orthorhombic LuPd2Si (lutetium palladium silicide) (Pnma, No. 62) was studied in DFT (r2SCAN), where its mean Bader charge on lutetium atoms equals 1.73 e, its mean Bader charge on palladium atoms equals -0.90 e and its mean Bader charge on silicon atoms equals 0.08 e.
Within DFT (r2SCAN), hexagonal TiPdGe (titanium palladium germanide) (P-62m, No. 189) is found to have a mean Bader charge on titanium atoms of 1.45 e, a mean Bader charge on palladium atoms of -0.80 e and a mean Bader charge on germanium atoms of -0.64 e.
trigonal Sr-Sn compound SrSn2 (P-3m1, No. 164) was studied in DFT (r2SCAN), where its mean Bader charge on strontium atoms equals 1.38 e and its mean Bader charge on tin atoms equals -0.69 e.
monoclinic Cs2Mn(SO4)F3 (P21/c, No. 14) was studied in r2SCAN+U, where its mean Bader charge on cesium atoms equals 0.93 e, its mean Bader charge on manganese atoms equals 2.01 e, its mean Bader charge on sulfur atoms equals 4.06 e, its mean Bader charge on oxygen atoms equals -1.42 e and its mean Bader charge on fluorine atoms equals -0.75 e.
Within DFT (r2SCAN), hexagonal V4GeSiN2 (P-6m2, No. 187) is found to have a mean Bader charge on vanadium atoms of 1.27 e, a mean Bader charge on germanium atoms of -0.81 e, a mean Bader charge on silicon atoms of -0.82 e and a mean Bader charge on nitrogen atoms of -1.74 e.
Within DFT (r2SCAN), rhombohedral Sc8P3NS4 (R-3m, No. 166) is found to have a mean Bader charge on scandium atoms of 1.69 e, a mean Bader charge on phosphorus atoms of -1.87 e, a mean Bader charge on nitrogen atoms of -2.00 e and a mean Bader charge on sulfur atoms of -1.49 e.
Within DFT (r2SCAN), rhombohedral Ca2Pd3Sb (calcium palladium antimonide) (R-3m, No. 166) is found to have a mean Bader charge on calcium atoms of 1.37 e, a mean Bader charge on palladium atoms of -0.81 e and a mean Bader charge on antimony atoms of -0.31 e.
Within r2SCAN+rVV10, orthorhombic CuP4Se4I (Cmce, No. 64) is found to have a mean Bader charge on copper atoms of 0.35 e, a mean Bader charge on phosphorus atoms of 0.24 e, a mean Bader charge on selenium atoms of -0.23 e and a mean Bader charge on iodine atoms of -0.42 e.
Y2Zn3 (Fdd2) was studied in DFT (r2SCAN), where its mean Bader charge on yttrium atoms equals 1.52 e and its mean Bader charge on zinc atoms equals -1.01 e.
Within r2SCAN+rVV10, monoclinic La3CTe2 (C2/c, No. 15) is found to have a mean Bader charge on lanthanum atoms of 1.56 e, a mean Bader charge on carbon atoms of -2.04 e and a mean Bader charge on tellurium atoms of -1.32 e.
Within DFT (r2SCAN), tetragonal Nb-Mn-Rh compound Nb2MnRh9 (P4/mmm, No. 123) is found to have a mean Bader charge on niobium atoms of 1.51 e, a mean Bader charge on manganese atoms of 0.90 e and a mean Bader charge on rhodium atoms of -0.43 e.
Within DFT (r2SCAN), orthorhombic Ba-Au-In compound BaAuIn2 (Cmcm, No. 63) is found to have a mean Bader charge on barium atoms of 1.25 e, a mean Bader charge on gold atoms of -1.20 e and a mean Bader charge on indium atoms of -0.02 e.
Within r2SCAN+rVV10, Cs2BaCu2Cl6 (C2/m) is found to have a mean Bader charge on cesium atoms of 0.88 e, a mean Bader charge on barium atoms of 1.58 e, a mean Bader charge on copper atoms of 0.59 e and a mean Bader charge on chlorine atoms of -0.75 e.
Within DFT (r2SCAN), TlIn2AlF6 (P-1) is found to have a mean Bader charge on thallium atoms of 0.75 e, a mean Bader charge on indium atoms of 0.96 e, a mean Bader charge on aluminum atoms of 2.63 e and a mean Bader charge on fluorine atoms of -0.88 e.
tetragonal Ba-Rh-Pt-In compound Ba2RhPt3In4 (P-4m2, No. 115) was studied in DFT (r2SCAN), where its mean Bader charge on barium atoms equals 1.32 e, its mean Bader charge on rhodium atoms equals -0.71 e, its mean Bader charge on platinum atoms equals -1.27 e and its mean Bader charge on indium atoms equals 0.47 e.
Mg5AgAu2In2 (P4/mbm) was studied in DFT (r2SCAN), where its mean Bader charge on magnesium atoms equals 1.51 e, its mean Bader charge on silver atoms equals -2.29 e, its mean Bader charge on gold atoms equals -2.14 e and its mean Bader charge on indium atoms equals -0.49 e.
Within DFT (r2SCAN), monoclinic Ni5As (nickel arsenide) (C2/m, No. 12) is found to have a mean Bader charge on nickel atoms of 0.02 e and a mean Bader charge on arsenic atoms of -0.12 e.
Y2Co3Sn5 (Cmc21) was studied in DFT (r2SCAN), where its mean Bader charge on yttrium atoms equals 1.60 e, its mean Bader charge on cobalt atoms equals -0.67 e and its mean Bader charge on tin atoms equals -0.24 e.
orthorhombic SnSe2 (tin selenide) (Ibam, No. 72) was studied in r2SCAN+rVV10, where its mean Bader charge on tin atoms equals 1.29 e and its mean Bader charge on selenium atoms equals -0.64 e.
Within DFT (r2SCAN), Ca4Ga3Si (Pmm2) is found to have a mean Bader charge on calcium atoms of 1.35 e, a mean Bader charge on gallium atoms of -1.28 e and a mean Bader charge on silicon atoms of -1.58 e.
Within DFT (r2SCAN), Mg4Pd4Pt5 (I4/m) is found to have a mean Bader charge on magnesium atoms of 1.62 e, a mean Bader charge on palladium atoms of -0.48 e and a mean Bader charge on platinum atoms of -0.91 e.
monoclinic C6H8ClCuN2 (C2/c, No. 15) was studied in r2SCAN+rVV10, where its mean Bader charge on nitrogen atoms equals -1.30 e, its mean Bader charge on hydrogen atoms equals 0.07 e, its mean Bader charge on copper atoms equals 0.74 e, its mean Bader charge on carbon atoms equals 0.33 e and its mean Bader charge on chlorine atoms equals -0.70 e.
triclinic ZnFeO3 (zinc iron oxide) (P-1, No. 2) was studied in r2SCAN+U, where its mean Bader charge on zinc atoms equals 1.41 e, its mean Bader charge on iron atoms equals 1.96 e and its mean Bader charge on oxygen atoms equals -1.12 e.
Within DFT (r2SCAN), cubic Lu-Ga compound LuGa3 (Pm-3m, No. 221) is found to have a mean Bader charge on lutetium atoms of 1.43 e and a mean Bader charge on gallium atoms of -0.48 e.